1. Sr4Ca4SiGe3 in I4mm, No. 107: HSE06 (remark: doubtful: it includes the strain energy of another functional's geometry) enthalpy of mixing ΔH_mix from the P4/nmm end members SrCaGe and SrCaSi 0.016 meV per atom